## amorphous form of Ga2O3, Ga atom (neighbours O at 1.84, 1.85, 1.89 and 1.91 Å; nearest metal Ga at 3.01 Å; 4.41 Å from the defect) at an O vacancy with one H 2.5 Å away (charge 0; as H on metal; the missing O was bonded to 3 Ga; the metals nearest to the vacant site are Ga at 1.8 Å, Ga at 1.8 Å, Ga at 2.5 Å, Ga at 3.1 Å and Ga at 3.4 Å)
DFT-r2SCAN results
remark: not checked against measurements; a learned potential made the glass; this method's Ga and In couplings were 30 to 70% too small in two measured radicals; the isotropic part lacks core polarization; this form is never the stable one in HSE06
a_iso for ⁶⁹Ga: 96.0 MHz
principal hyperfine parameter Aii(⁶⁹Ga), smallest by absolute value: 92.0 MHz
⁶⁹Ga hyperfine principal value (intermediate in magnitude): 92.0 MHz
largest-magnitude principal value of the ⁶⁹Ga hyperfine tensor: 104 MHz

## amorphous In-Ga-Zn-O (In:Ga:Zn = 1:3:6), Ga atom (neighbours O at 1.86, 1.90, 1.91 and 2.17 Å; nearest metal Zn at 2.82 Å; 1.83 Å from the defect) at an O vacancy with one H 2.4 Å away (charge 0; as H on metal; the missing O was bonded to 1 Ga and 2 Zn; the metals nearest to the vacant site are Zn at 1.6 Å, Ga at 1.8 Å, Ga at 2.7 Å, Zn at 2.9 Å and Zn at 3.4 Å)
HSE06 on r2SCAN geometries results
remark: not checked against measurements; a learned potential made the glass; this method's Ga and In couplings were 30 to 70% too small in two measured radicals; the isotropic part lacks core polarization; this form is never the stable one in HSE06
a_iso for ⁶⁹Ga: 1101 MHz
principal hyperfine parameter Aii(⁶⁹Ga), smallest by absolute value: 1060 MHz
⁶⁹Ga hyperfine principal value (intermediate in magnitude): 1062 MHz
largest-magnitude principal value of the ⁶⁹Ga hyperfine tensor: 1182 MHz

## amorphous In-Ga-Zn-O (In:Ga:Zn = 4:1:1), Ga atom (neighbours O at 1.89, 1.91, 1.93 and 2.05 Å; nearest metal Ga at 2.86 Å; 1.9 Å from the defect) with the most spin in its sphere at an O vacancy with one H 2.0 Å away (charge 0; as H on metal; the missing O was bonded to 3 In and 1 Zn; the metals nearest to the vacant site are In at 1.9 Å, Ga at 1.9 Å, In at 2.5 Å, In at 3.0 Å and Zn at 3.0 Å)
DFT-r2SCAN results
remark: not checked against measurements; a learned potential made the glass; the structure isn't a minimum in HSE06; it may ionize in a larger cell; this method's Ga and In couplings were 30 to 70% too small in two measured radicals; the isotropic part lacks core polarization; this form is never the stable one in HSE06
a_iso for ⁶⁹Ga: 1143 MHz
principal hyperfine parameter Aii(⁶⁹Ga), smallest by absolute value: 1091 MHz
⁶⁹Ga hyperfine principal value (intermediate in magnitude): 1091 MHz
largest-magnitude principal value of the ⁶⁹Ga hyperfine tensor: 1247 MHz

## amorphous In-Ga-Zn-O (In:Ga:Zn = 1:3:2), Ga atom (neighbours O at 1.89, 1.90, 1.92, 2.04 and 2.08 Å; nearest metal Ga at 2.88 Å; 5.21 Å from the defect) at an O vacancy holding one H (charge 0; as H on metal; the missing O was bonded to 1 In and 2 Ga; nearest metals Ga at 1.7 Å, In at 2.2 Å, Ga at 2.8 Å, Ga at 2.8 Å and Ga at 3.3 Å)
LAK on r2SCAN geometries results
remark: not checked against measurements; a learned potential made the glass; the isotropic part lacks core polarization; this form is never the stable one in HSE06
a_iso for ⁶⁹Ga: 44.1 MHz
principal hyperfine parameter Aii(⁶⁹Ga), smallest by absolute value: 35.3 MHz
⁶⁹Ga hyperfine principal value (intermediate in magnitude): 37.0 MHz
largest-magnitude principal value of the ⁶⁹Ga hyperfine tensor: 59.9 MHz